Calculated properties

* Fe2SnSi3 in I4mm: r2SCAN meta-GGA mean atomic volume 14.3 Å3/atom
* ordered Rb$_{0.5}$Li$_{0.5}$Br in Immm: HSE06 hybrid DFT calculated band-gap energy 5.43 eV
* CsHTe$_3$ in P2$_1$: r²SCAN+SOC m$_h$* (harmonic average over directions) 0.942 mₑ
* SrLaCu2P2 in P-3m1, on the lattice of SrLaPt2P2: r2SCAN meta-GGA average nearest-neighbor distance 2.674 Å, ⟨d$_{NN}$⟩ (Cu site, 3-fold coordination) 2.411 Å
* ScCo3Al2 in P4/mmm: PBEsol+SOC density of electronic states g(E) within roughly 0.2 eV on either side of the Fermi level 0.515 states/eV per atom
* Ag$_3$C$_6$LiNa$_2$ in R32: DFT (PBEsol) E$_f$ 0.49 eV/atom
* CrO$_2$S$_3$Sb$_2$ in I4/mmm: HSE06 hybrid DFT mean atomic volume 15.8 Å3/atom
* FeHgNNi$_2$ in P4/mmm: DFT (PBEsol) (remark: doubtful: two programs disagree under PBEsol) density of electronic states g(E) within roughly 0.2 eV on either side of the Fermi level 0.877 states/eV per atom, degree of spin polarisation around E$_F$ -37.12 %
* MgBe2ZnS4 in P-42m, +2% biaxial strain in the (001) plane: SevenNet-0 (machine-learned potential) (remark: without LO-TO splitting) highest-frequency Γ mode without LO–TO splitting 513 cm-1
* BIn$_2$Ir$_2$ in Immm, pressure: 4.5 GPa: r²SCAN+SOC density of electronic states g(E) within roughly 0.2 eV on either side of the Fermi level 0.302 states/eV per atom
* IrRh5Ni3 in P31m: DFT (PBEsol) (remark: doubtful: two programs disagree under PBEsol) density of electronic states g(E) within roughly 0.2 eV on either side of the Fermi level 1.536 states/eV per atom
* beta-magnesium silver antimonide, (100) in-plane biaxial strain of +1.5%: r2SCAN meta-GGA lowest ω$_{opt}$(Γ) (< 0 if imaginary) 33.24 cm-1
* Al$_2$GaInN$_3$Sb in Pm: PET-MAD-S 1.6 (machine-learned potential) (remark: without LO-TO splitting) highest-frequency Γ mode without LO–TO splitting 816 cm-1
* Ag2B2STe2Se in No. 5: r2SCAN meta-GGA E$_f$ -0.04 eV/atom
* AgCuSc$_2$Se$_4$ in Cm, pressure: 3 GPa: HISS calculated lowest direct bandgap 2.117 eV
* I$_6$IrLiRb$_2$ in P$\bar{3}$m1, pressure: 4 GPa: HSE06 hybrid DFT calculated band-gap energy 2.16 eV